DFT results

| formula | system | theory | remark | energy of adsorption, negative when adsorption is favorable [eV] | E_ads (vs. ½ H2) [eV] |
|---|---|---|---|---|---|
| atomic H adsorbed on α-cristobalite SiO2(101) with 2.4 OSiMe3 and 2.4 OH per nm² | coverage of 0.61 nm⁻² | HSE06-D3//r2SCAN+rVV10 | not checked against measurements; one of several forms of this termination; at best metastable, as a reacted form is lower in r2SCAN+rVV10 | -0.05 | 2.21 |